Calculated properties

* CuGaAl₄Se₈ (P4̄2m): HSE calculated smallest valence-to-conduction band separation at the same k-point 2.22 eV, bandgap calculated with spin–orbit coupling (SOC) 2.01 eV
* K2TlWBr8 (P-1): r²SCAN+U+rVV10 calculated smallest valence-to-conduction band separation at the same k-point 0.85 eV, bandgap calculated with spin–orbit coupling (SOC) 0.32 eV